compound & space group & system & experimental value & theory & result \\
\hline
orthorhombic Ru$_2$Si & Pnma, no. 62 & - & - & r2SCAN & average volume per atom 13.0 Å3/atom \\
(010) orthorhombic Pt$_2$IrY$_5$Sb$_2$ surface & Cmcm, no. 63 & - & - & r2SCAN+rVV10 & specific surface energy 0.58 J/m2 \\
tetragonal Sc$_2$Sr$_3$O$_5$Cl$_2$ & I4/mmm, no. 139 & - & - & r2SCAN+rVV10 & hole self-trapping energy 0.57 eV; STH level depth 1.81 eV \\
Si: the Si(001) surface with 1 Cl, 1 Ge and 3 H added, structure 1fb5ae & - & - & - & r2SCAN & energy change from the start -4.28 eV \\
crystal of GaSb with beryllium doping of 10^19.35 per cm³, thermally annealed at 450 °C following 625 °C growth at anion share 1 under hydrogen at 10^−2 bar & - & - & - & VASP (PBEsol) & log10 of the free hole concentration p in cm⁻³ 19.39; E$_A$ − E$_V$ 0.0100 eV; log₁₀(compensating charge density/cm⁻³) 14.24; μ − μ$_{sat}$ -0.547 eV \\
orthorhombic Hg$_2$Rh$_4$B$_3$ & Pmm2, no. 25 & - & - & r2SCAN+rVV10 & magnetization M 0.00 μB/atom \\
β-Pd$_3$Mg & - & H$_{i}$ center & - & BEEF-vdW & E$_b$ of one added H atom 0.18 eV; partial atomic volume of a single added H atom 2.4 Å3; Δμ$_{tot}$ of the cell upon incorporation of a single H atom 0.00 μ_B \\
CsBaNi4As4 & P4/mmm & (001) surface, another cut, no spin & - & PBE & specific surface energy 0.45 J/m2 \\
tetragonal TaLaO$_4$ & I4$_1$/a, no. 88 & - & - & r2SCAN & ρ 7.51 g/cc; cohesive energy E$_c$ 7.36 eV atom⁻¹ \\
400 °C-annealed InAs with a GaAs content of 47% and zinc doping of 10^16.1 cm⁻³ (growth conditions: 500 °C, anion share 0.2, 10^−1 bar hydrogen) & - & - & - & our DFT code (r2SCAN) & log10 of the free hole concentration p in cm⁻³ 16.29; E$_A$ − E$_V$ 0.0188 eV; log10 concentration at the solubility limit (at./cm³) 19.55; μ − μ$_{sat}$ -0.723 eV \\
NV defect (q = −1) in 3C-SiC with one C atom in a back position and strain components of +0.6%, +0.6% and 0% & - & - & - & our DFT code (PBE, 216 sites) & spin-Hamiltonian parameter D 914.8 MHz; E (ZFS) 198 MHz \\
orthorhombic Lu$_3$SbSe$_6$ & Fdd2, no. 43 & - & - & r2SCAN+rVV10 & ρ 6.82 g/cc; energy relative to the most stable decomposition products 23 meV per atom; cohesive energy E$_c$ 4.90 eV atom⁻¹ \\
orthorhombic AlGdO$_3$ & - & U: 5, valence: 3 & - & r2SCAN+U, with Gd³⁺ and U = 5 eV & r2SCAN+U energy of the highest occupied 4f state -4.8 eV; lowest empty 4f level in r2SCAN+U 7.0 eV \\
cubic GaPtBa & P2$_1$3, no. 198 & - & - & r2SCAN+rVV10 & ρ 8.37 g/cc; energy relative to the most stable decomposition products -82 meV per atom; cohesive energy E$_c$ 4.69 eV atom⁻¹; DOS at the Fermi level 0.64 per eV per atom \\
GeAs2Te4 & R-3m & - & density 6.26 g/cm³ (trigonal, X-ray density) & r2SCAN+rVV10 & ρ 6.32 g/cc; energy relative to the most stable decomposition products 22 meV per atom; cohesive energy E$_c$ 2.89 eV atom⁻¹ \\
Tl3OBr & P63/mmc & - & - & r2SCAN+rVV10 & average volume per atom 26.5 Å3/atom \\
LiAlTe2 & I-42d & Zn on Al's site & - & the study of a defect (r2SCAN+rVV10, against HSE06's band edges, with one trapped carrier's self-interaction removed) & defect formation energy for a midgap Fermi level, minimized over the allowed atomic chemical potentials -0.01 eV \\
ScF3 & Pm-3m & (100) surface & - & r2SCAN+rVV10 & VBM depth below vacuum 10.02 eV \\
K2TeS2 & Cmc21 & - & - & HSE06 & calculated band gap 1.75 eV \\
tetragonal Sn$_2$Cs$_2$O$_3$ & I$\bar{4}$m2, no. 119 & - & - & r2SCAN+rVV10 & formation energy -1.53 eV atom⁻¹ \\
(100) CuAu-ordered AlGaAs$_2$ surface & P$\bar{4}$m2, no. 115 & - & - & r2SCAN+rVV10 & depth of the valence band maximum below the vacuum level in semilocal DFT 5.37 eV; semilocal EA 3.82 eV \\
cubic K$_2$Ge$_2$O$_3$ & I2$_1$3, no. 199 & - & - & the study of doping limits (r2SCAN, against HSE06's band edges) & lowest Fermi level attainable by p-type doping, referenced to the VBM -0.99 eV; E$_{CBM}$ − E$_{pin}$ for n-type doping 0.87 eV \\
GaAs, doped with 10^16.8 cm⁻³ Zn, grown at 760 °C with anion share 0.5 & - & - & - & our DFT code (r2SCAN) & log10 of the free hole concentration p in cm⁻³ 16.79; log10 concentration at the solubility limit (at./cm³) 20.53; μ − μ$_{sat}$ -1.40 eV \\
orthorhombic Zn$_2$Ni$_3$Sr & Cmmm, no. 65 & - & - & r2SCAN & magnetization M 0.00 μB/atom \\